triclinic As<sub>2</sub>SO<sub>2</sub> in P1, P1 order with 44% unlike pairs | LDA (remark: doubtful: it relaxed to a cell whose proportions differ from the given one's by over 8%) | energy of formation: -0.8 eV/atom